Calculated properties

PET-OMAD-S (machine-learned potential) gives PbCd<sub>6</sub>S<sub>3</sub>Se<sub>4</sub> (space group No. 160) a Voigt–Reuss–Hill shear modulus of 29.27 GPa, a Young's modulus (Voigt–Reuss–Hill average) of 76.94 GPa, an elastic stiffness constant C<sub>11</sub> of 105.5 GPa, an elastic stiffness constant C<sub>12</sub> of 48.98 GPa, an elastic stiffness constant C<sub>13</sub> of 52.52 GPa and an elastic stiffness constant C<sub>33</sub> of 101.9 GPa.
PET-OMat-S (machine-learned potential) gives OsPt<sub>6</sub>Ni (space group No. 123) a Voigt–Reuss–Hill shear modulus of 83.36 GPa, a Young's modulus (Voigt–Reuss–Hill average) of 224.7 GPa, an elastic stiffness constant C<sub>11</sub> of 328.7 GPa, an elastic stiffness constant C<sub>12</sub> of 206.1 GPa, an elastic stiffness constant C<sub>13</sub> of 205.0 GPa and an elastic stiffness constant C<sub>33</sub> of 323.0 GPa.
r2SCAN+rVV10 predicts that ordered Ga<sub>0.5</sub>Sc<sub>0.5</sub>N (space group No. 164) has a Voigt–Reuss–Hill shear modulus of 74.47 GPa, a Young's modulus (Voigt–Reuss–Hill average) of 196.4 GPa, an elastic stiffness constant C<sub>11</sub> of 240.2 GPa, an elastic stiffness constant C<sub>12</sub> of 164.6 GPa and an elastic stiffness constant C<sub>13</sub> of 130.5 GPa.
PET-MAD-S 1.6 (machine-learned potential) gives Hf<sub>4</sub>TaN<sub>4</sub> (space group No. 87) a Voigt–Reuss–Hill shear modulus of 134.3 GPa, a Young's modulus (Voigt–Reuss–Hill average) of 336.6 GPa, an elastic stiffness constant C<sub>11</sub> of 425.9 GPa, an elastic stiffness constant C<sub>12</sub> of 149.4 GPa, an elastic stiffness constant C<sub>13</sub> of 95.77 GPa and an elastic stiffness constant C<sub>33</sub> of 513.7 GPa.
MACE-MPA-0 (machine-learned potential) gives SrCr<sub>2</sub>O<sub>5</sub> (space group No. 11) (at the lattice parameters of SrV<sub>2</sub>O<sub>5</sub>) a Voigt–Reuss–Hill shear modulus of 17.61 GPa, a Young's modulus (Voigt–Reuss–Hill average) of 43.85 GPa, a Poisson's ratio (Hill) of 0.245, a polycrystalline longitudinal sound velocity of 3.648 km/s, a speed of sound (shear waves, polycrystal) of 2.121 km/s and an elastic-constant Debye temperature T<sub>D</sub> of 288.0 K.
SevenNet-l3i5 (machine-learned potential) gives VNi<sub>2</sub>Si<sub>3</sub> (space group No. 122) a Voigt–Reuss–Hill shear modulus of 36.81 GPa, a Young's modulus (Voigt–Reuss–Hill average) of 103.7 GPa, a highest zone-center phonon frequency of the computed cell of 427.8 cm-1, a total energy with respect to the P-4m2-ordered phase of -6.235 meV per atom, a Poisson's ratio (Hill) of 0.408 and a polycrystalline longitudinal sound velocity of 6.723 km/s.
PET-OMat-S (machine-learned potential) predicts that BaYSi<sub>4</sub> (space group No. 191) has a Voigt–Reuss–Hill shear modulus of 21.09 GPa, a Young's modulus (Voigt–Reuss–Hill average) of 56.83 GPa, an elastic stiffness constant C<sub>11</sub> of 86.80 GPa, an elastic stiffness constant C<sub>12</sub> of 71.65 GPa, an elastic stiffness constant C<sub>13</sub> of 36.35 GPa and an elastic stiffness constant C<sub>33</sub> of 98.39 GPa.
PET-OMAD-S (machine-learned potential) predicts that PtPdCdIn (space group Pmmm) has a Voigt–Reuss–Hill shear modulus of 34.14 GPa, a Young's modulus (Voigt–Reuss–Hill average) of 94.74 GPa, a Poisson's ratio (Hill) of 0.388, a polycrystalline longitudinal sound velocity of 3.781 km/s, a speed of sound (shear waves, polycrystal) of 1.620 km/s and an elastic-constant Debye temperature T<sub>D</sub> of 212.5 K.
PET-MAD-S 1.6 (machine-learned potential) predicts that Ba<sub>2</sub>WAlO<sub>6</sub> (space group No. 225) has a Voigt–Reuss–Hill shear modulus of 105.7 GPa, a Young's modulus (Voigt–Reuss–Hill average) of 264.8 GPa, an elastic stiffness constant C<sub>11</sub> of 284.4 GPa, an elastic stiffness constant C<sub>12</sub> of 125.0 GPa, an elastic stiffness constant C<sub>44</sub> of 127.7 GPa and a Poisson's ratio (Hill) of 0.252.
MACE-MPA-0 (machine-learned potential) predicts that Ni3Ag2Cu2 (space group C2/m) has a Voigt–Reuss–Hill shear modulus of 38.36 GPa, a Young's modulus (Voigt–Reuss–Hill average) of 104.1 GPa, a Poisson's ratio (Hill) of 0.356, a polycrystalline longitudinal sound velocity of 4.319 km/s, a speed of sound (shear waves, polycrystal) of 2.040 km/s and an elastic-constant Debye temperature T<sub>D</sub> of 288.1 K.
rev-vdW-DF2 predicts that AuPS2 (space group Pm) has a Voigt–Reuss–Hill shear modulus of 15.47 GPa, a Young's modulus (Voigt–Reuss–Hill average) of 39.50 GPa and a Poisson's ratio (Hill) of 0.277.
PET-OMAD-S (machine-learned potential) predicts that MgCu<sub>2</sub>GeSe<sub>4</sub> (space group No. 82) has a Voigt–Reuss–Hill shear modulus of 22.83 GPa, a Young's modulus (Voigt–Reuss–Hill average) of 60.98 GPa, an elastic stiffness constant C<sub>11</sub> of 79.36 GPa, an elastic stiffness constant C<sub>12</sub> of 51.43 GPa, an elastic stiffness constant C<sub>13</sub> of 52.76 GPa and an elastic stiffness constant C<sub>33</sub> of 82.90 GPa.
EAM (force field) gives Co4Pd4Ni (space group I4/mmm) a Voigt–Reuss–Hill shear modulus of 57.17 GPa, a Young's modulus (Voigt–Reuss–Hill average) of 155.2 GPa, an elastic stiffness constant C<sub>11</sub> of 276.2 GPa, an elastic stiffness constant C<sub>12</sub> of 110.4 GPa, an elastic stiffness constant C<sub>13</sub> of 161.3 GPa and an elastic stiffness constant C<sub>33</sub> of 214.8 GPa.
PET-OMat-S (machine-learned potential) gives Ti<sub>3</sub>NbZn<sub>8</sub> (space group No. 156) a Voigt–Reuss–Hill shear modulus of 60.92 GPa, a Young's modulus (Voigt–Reuss–Hill average) of 153.4 GPa, an elastic stiffness constant C<sub>11</sub> of 189.8 GPa, an elastic stiffness constant C<sub>12</sub> of 58.31 GPa, an elastic stiffness constant C<sub>13</sub> of 68.56 GPa and an elastic stiffness constant C<sub>33</sub> of 182.6 GPa.
MACE-MPA-0 (machine-learned potential) gives NbTa4Mo (space group C2/m) (on the lattice of NbW4Mo) a Voigt–Reuss–Hill shear modulus of 73.98 GPa, a Young's modulus (Voigt–Reuss–Hill average) of 207.8 GPa, a Poisson's ratio (Hill) of 0.405, a polycrystalline longitudinal sound velocity of 5.465 km/s, a speed of sound (shear waves, polycrystal) of 2.187 km/s and an elastic-constant Debye temperature T<sub>D</sub> of 290.7 K.
MACE-MPA-0 (machine-learned potential) predicts that MgZrPd<sub>2</sub> (space group No. 119) has a Voigt–Reuss–Hill shear modulus of 25.62 GPa, a Young's modulus (Voigt–Reuss–Hill average) of 70.17 GPa, a highest zone-center phonon frequency of the computed cell of 248.0 cm-1, a total energy with respect to the P4/mmm-ordered phase of 25.59 meV per atom, a Poisson's ratio (Hill) of 0.370 and a polycrystalline longitudinal sound velocity of 4.023 km/s.
PET-MAD-S 1.6+D3(BJ) (machine-learned potential) predicts that ordered HgSe<sub>0.75</sub>S<sub>0.25</sub> (space group No. 9) has a Voigt–Reuss–Hill shear modulus of 10.33 GPa, a Young's modulus (Voigt–Reuss–Hill average) of 26.83 GPa, a highest zone-center phonon frequency of the computed cell of 319.4 cm-1, a total energy with respect to the Pm-ordered phase of -0.595 meV per atom and a Poisson's ratio (Hill) of 0.298.
PET-OMat-S (machine-learned potential) predicts that Mg<sub>2</sub>Au<sub>2</sub>Ga (space group No. 71) has a Voigt–Reuss–Hill shear modulus of 25.50 GPa, a Young's modulus (Voigt–Reuss–Hill average) of 68.94 GPa, a Poisson's ratio (Hill) of 0.352, a polycrystalline longitudinal sound velocity of 3.571 km/s, a speed of sound (shear waves, polycrystal) of 1.707 km/s and an elastic-constant Debye temperature T<sub>D</sub> of 212.5 K.
MACE-MPA-0 (machine-learned potential) gives Rh6CoPt (space group Cmmm) a Voigt–Reuss–Hill shear modulus of 133.5 GPa, a Young's modulus (Voigt–Reuss–Hill average) of 343.4 GPa, a Poisson's ratio (Hill) of 0.286, a polycrystalline longitudinal sound velocity of 5.885 km/s, a speed of sound (shear waves, polycrystal) of 3.222 km/s and an elastic-constant Debye temperature T<sub>D</sub> of 443.1 K.
GGA-PBEsol gives NbCu<sub>2</sub>Al (space group No. 123) a Voigt–Reuss–Hill shear modulus of 62.83 GPa, a Young's modulus (Voigt–Reuss–Hill average) of 166.7 GPa, an elastic stiffness constant C<sub>11</sub> of 199.4 GPa, an elastic stiffness constant C<sub>12</sub> of 146.9 GPa, an elastic stiffness constant C<sub>13</sub> of 138.2 GPa and an elastic stiffness constant C<sub>33</sub> of 194.8 GPa.
PET-OMat-S (machine-learned potential) gives Zr<sub>2</sub>N<sub>2</sub>Te (space group No. 71) a Voigt–Reuss–Hill shear modulus of 46.05 GPa, a Young's modulus (Voigt–Reuss–Hill average) of 120.4 GPa, a Poisson's ratio (Hill) of 0.307, a polycrystalline longitudinal sound velocity of 5.406 km/s, a speed of sound (shear waves, polycrystal) of 2.850 km/s and an elastic-constant Debye temperature T<sub>D</sub> of 350.7 K.
SevenNet-0+D3(BJ) (machine-learned potential) gives Cs2Ca2H2Cl3F (space group Cmcm) a Voigt–Reuss–Hill shear modulus of 16.01 GPa, a Young's modulus (Voigt–Reuss–Hill average) of 40.56 GPa, a highest zone-center phonon frequency of the computed cell of 1311 cm-1, a total energy with respect to the Fmmm-ordered phase of -3.381 meV per atom, a Poisson's ratio (Hill) of 0.266 and a polycrystalline longitudinal sound velocity of 4.032 km/s.
SevenNet-l3i5 (machine-learned potential) predicts that ScAl6BAs8 (space group P3m1) has a Voigt–Reuss–Hill shear modulus of 23.12 GPa, a Young's modulus (Voigt–Reuss–Hill average) of 62.15 GPa, an elastic stiffness constant C<sub>11</sub> of 95.93 GPa, an elastic stiffness constant C<sub>12</sub> of 52.57 GPa, an elastic stiffness constant C<sub>13</sub> of 42.72 GPa and an elastic stiffness constant C<sub>33</sub> of 134.5 GPa.
vdW-DF3-opt2 gives strontium trisulfide (space group No. 113) a Voigt–Reuss–Hill shear modulus of 29.47 GPa, a Young's modulus (Voigt–Reuss–Hill average) of 72.80 GPa, an elastic stiffness constant C<sub>11</sub> of 79.44 GPa, an elastic stiffness constant C<sub>12</sub> of 44.62 GPa and an elastic stiffness constant C<sub>13</sub> of 21.22 GPa.
r²SCAN predicts that Ca<sub>2</sub>CrN<sub>3</sub> (space group No. 2) has a Voigt–Reuss–Hill shear modulus of 54.46 GPa, a Young's modulus (Voigt–Reuss–Hill average) of 140.2 GPa, a Poisson's ratio (Hill) of 0.287, a polycrystalline longitudinal sound velocity of 7.162 km/s and a speed of sound (shear waves, polycrystal) of 3.915 km/s.
MACE-MPA-0 (machine-learned potential) gives Mo<sub>2</sub>RhAl (space group No. 123) a Voigt–Reuss–Hill shear modulus of 92.19 GPa, a Young's modulus (Voigt–Reuss–Hill average) of 244.4 GPa, an elastic stiffness constant C<sub>11</sub> of 387.3 GPa, an elastic stiffness constant C<sub>12</sub> of 157.0 GPa, an elastic stiffness constant C<sub>13</sub> of 176.4 GPa and an elastic stiffness constant C<sub>33</sub> of 314.2 GPa.
MACE-MPA-0 (machine-learned potential) gives ScAl<sub>2</sub>Ga<sub>2</sub>N<sub>5</sub> (space group No. 5) a Voigt–Reuss–Hill shear modulus of 84.24 GPa, a Young's modulus (Voigt–Reuss–Hill average) of 215.3 GPa, a highest zone-center phonon frequency of the computed cell of 756.5 cm-1, an energy difference ΔE with respect to the Imm2 arrangement having 40% dissimilar-atom pairs of -0.001 meV per atom, a Poisson's ratio (Hill) of 0.278 and a polycrystalline longitudinal sound velocity of 7.939 km/s.
PET-OMat-S (machine-learned potential) gives Ti<sub>2</sub>W<sub>7</sub> (space group No. 164) a Voigt–Reuss–Hill shear modulus of 76.54 GPa, a Young's modulus (Voigt–Reuss–Hill average) of 208.1 GPa, an elastic stiffness constant C<sub>11</sub> of 345.7 GPa, an elastic stiffness constant C<sub>12</sub> of 196.0 GPa, an elastic stiffness constant C<sub>13</sub> of 197.5 GPa and an elastic stiffness constant C<sub>33</sub> of 353.0 GPa.
SevenNet-l3i5 (machine-learned potential) predicts that La<sub>2</sub>PtSb<sub>2</sub> (space group No. 194) has a Voigt–Reuss–Hill shear modulus of 21.71 GPa, a Young's modulus (Voigt–Reuss–Hill average) of 58.67 GPa, an elastic stiffness constant C<sub>11</sub> of 115.1 GPa, an elastic stiffness constant C<sub>12</sub> of 81.09 GPa, an elastic stiffness constant C<sub>13</sub> of 47.33 GPa and an elastic stiffness constant C<sub>33</sub> of 64.27 GPa.
MACE-MPA-0 (machine-learned potential) gives SbAlBP3 (space group Imm2) (remark: doubtful: it relaxed to a cell whose proportions differ from the given one's by over 8%) a Voigt–Reuss–Hill shear modulus of 16.91 GPa, a Young's modulus (Voigt–Reuss–Hill average) of 45.34 GPa, a Poisson's ratio (Hill) of 0.340, a polycrystalline longitudinal sound velocity of 4.509 km/s, a speed of sound (shear waves, polycrystal) of 2.218 km/s and an elastic-constant Debye temperature T<sub>D</sub> of 271.7 K.
PET-OMat-S (machine-learned potential) gives MgLu2S3 (space group P-3m1) a Voigt–Reuss–Hill shear modulus of 47.95 GPa, a Young's modulus (Voigt–Reuss–Hill average) of 121.9 GPa, an elastic stiffness constant C<sub>11</sub> of 144.6 GPa, an elastic stiffness constant C<sub>12</sub> of 57.41 GPa, an elastic stiffness constant C<sub>13</sub> of 63.64 GPa and an elastic stiffness constant C<sub>33</sub> of 138.6 GPa.
MACE-MPA-0 (machine-learned potential) gives Ca<sub>4</sub>Ni<sub>4</sub>Ga (space group No. 12) a Voigt–Reuss–Hill shear modulus of 27.82 GPa, a Young's modulus (Voigt–Reuss–Hill average) of 69.77 GPa, a Poisson's ratio (Hill) of 0.254, a polycrystalline longitudinal sound velocity of 4.530 km/s, a speed of sound (shear waves, polycrystal) of 2.601 km/s and an elastic-constant Debye temperature T<sub>D</sub> of 312.5 K.